Simulation summary

formula & space group & theory & computed minimum direct energy gap [eV] \\
\hline
C$_{8}$H$_{7}$N$_{3}$O$_{3}$ & Cc & r2SCAN+rVV10 & 2.00 \\